DFT results

[DFT-r2SCAN] amorphous InGaZnO4, Ga atom (bonded to 4 O; 3.61 Å from the defect) at an O vacancy holding one H (charge -1; as H on metal; the missing O was bonded to 3 In and 1 Ga; nearest metals In at 1.6 Å, In at 1.8 Å, In at 2.2 Å, Zn at 3.5 Å and Ga at 3.6 Å) (remark: such values missed their lab check; a learned potential made the glass; metals trap two of the electrons, and in HSE06 such forms are almost never as stable as charge +1): ⁷¹Ga quadrupolar coupling constant C_Q = -12.2 MHz, asymmetry η_Q of the quadrupole coupling tensor = 0.48
[harmonic transition-state theory on rev-vdW-DF2] surface reaction CH2C(O)CHCCHCH* + O* ⟶ CH2C(O)CHCCHC* + OH* on the Rh(111) slab (remark: this method missed its lab check on barriers): log10(k_f/s⁻¹) at 200 °C, per site at unit coverages = -1.6, log10(k_f/s⁻¹) at 300 °C, per site at unit coverages = 1.0, log10(k_f/s⁻¹) at 400 °C, per site at unit coverages = 2.8, log10 of the reverse rate constant in s⁻¹ at 300 °C, per site at unit coverages = 3.4
[DFT-HSE06] 2H-MoS2 [P63/mmc], Bi on Mo's site (remark: this method missed its lab check on levels): ZPL energy for electron capture by the 0 charge state = 0.99 eV, Franck–Condon shift for electron capture at charge 0 = 0.03 eV, peak emission energy E_em for electron capture at charge 0 (if radiative) = 0.96 eV, PL band width W(300 K) for electron capture by the 0 state = 0.09 eV
[r²SCAN+rVV10//rev-vdW-DF2] the reaction AlHI* → AlI* + H* on Cu(111) (remark: the same calculation in rev-vdW-DF2 missed its lab check; an adsorbate has partly split): forward activation barrier from the adsorbed reactant = 0.30 eV
[ωB97M-V//ωB97X-D3(BJ)] the gas-phase dissociation GaH2(NMe2)⁻ → GaH2 + NMe2⁻ (remark: not checked against measurements; the ion is at best metastable): fragmentation energy at 0 K = 2.89 eV
[HISS] β-Si3N4, substitutional Ge on the N site (Ge_N), on the N site with 3 Si neighbours at a mean 1.73 Å, net spin 1 μB at charge +2 and 0 μB at charge +1 (remark: one charge is never the lowest (negative U)): configuration-coordinate difference ΔQ between the q = +2 and q = +1 equilibrium geometries = 1.34 amu^½ Å, largest shift in atomic position between the relaxed +2 and +1 charge states = 0.12 angstrom
[HSE06 on r²SCAN geometries] amorphous mixed oxide of indium, gallium and zinc in the atomic proportions 1:3:6, O atom (bonded to 1 In, 1 Ga and 1 Zn; 2.25 Å from the defect) at interstitial H (charge +1; as a hydroxyl; nearest metals Zn at 2.5 Å, Zn at 2.5 Å, In at 2.7 Å, Ga at 2.9 Å and Zn at 3.0 Å) (remark: such values missed their lab check; a learned potential made the glass; the structure isn't a minimum in HSE06): ¹⁷O C_Q = 4.22 MHz
[PBEsol ΔSCF on r²SCAN+rVV10 geometries] Ir(111), with a quarter layer of O in fcc hollows (2×2), C atom (bonded to 3 H and C; one of 2 alike) of intact adsorbed iPrOH, coverage 0.98 per nm² (remark: not checked against measurements; the hole is probably overscreened in this small cell): core-level C 1s binding-energy shift (relative to C bonded to 3 H and C in gaseous iPrOH, after adding the adsorbate-free surface's work function) = -0.26 eV
[DFT-PBEsol] one adsorbed Ti atom on an Ru(0001) substrate, unreacted with the surface (remark: the same calculation in r2SCAN+rVV10 missed its lab check): single-atom adsorption strength relative to the gas-phase atom (higher = more strongly bound) = 6.74 eV
[DFT-r2SCAN] bulk ZnO (P63mc) in which hydrogen occupies 2.78% of the oxygen positions (impurity density 1.2×10²¹ cm⁻³), periodic array of neutral dopants, at the undoped r2SCAN lattice, site symmetry 3m, no spin-orbit coupling (remark: not checked against measurements; another form is close in energy, and other methods may prefer it): n/N_D = 1
[DFT (LDA)] HfO2, polar orthorhombic phase (Pca21), clamped to the polar phase's (011) plane at +3% biaxial strain, in its own lowest orientation (remark: not checked against measurements): total energy relative to the ferroelectric orthorhombic (Pca2_1) film = 0.0 meV per formula unit
[transition-state theory on optB88-vdW//r²SCAN+rVV10] a-TiO2 with a surface OH coverage of 4.1 per nm², tricarbonyl(trimethylenemethane)ruthenium adsorbed on a full inhibitor layer of aniline (bound by aniline + OH* → C6H6N* + H2O; 2.7 per nm²), less one molecule per cell,, 1.46 nm² cell, gas at 10 Pa (remark: not checked against measurements; one patch of a glass that a learned potential made; with estimated vibrations): lg θ_eq for molecular adsorption at 250 °C, with no reactions considered = -5.7
[r²SCAN-D4/SMD//B3LYP-D4 with 12 explicit outer waters] ionization of [WO2Cl(OH)(H2O)2] in water to its conjugate base [WO2Cl(OH)2(H2O)]⁻ and H⁺ (remark: the same calculation in ωB97M-V/SMD missed its lab check; the method's mean absolute error on like measurements is 2.6 log units): −log₁₀ K_a (T = 25 °C) = -0.2
[LDA on PBEsol geometries] TiC [Fm-3m, cubic], nitrogen atoms randomly occupying carbon lattice sites, 12.0 per 100 lattice sites, or 24% of the C sites: electronic density of states at the Fermi energy, N(E_F) = 0.23 states/(eV atom)
[PBEsol ΔSCF on r²SCAN geometries] diamond cubic Si, substitutional S dopant neighboring a substitutional B dopant (S_Si–B_Si), charge +1, atom: S with 3 Si at 2.33 Å and 1 B at 3.00 Å, part of the defect (remark: such values missed their lab check, which had only other elements; one k-point can split like atoms by about 0.3 eV; less sure, as charge may have moved towards the hole): S 2p XPS chemical shift vs. S on the Si site (q = 0) = 0.53 eV
[r²SCAN-D4//ωB97X-D3(BJ)] homogeneous gas reaction MoO2I2 + HI → MoO(OH)I3 (addition route) (remark: not checked against measurements): Δ_rH(298 K) = 1.6 kJ mol⁻¹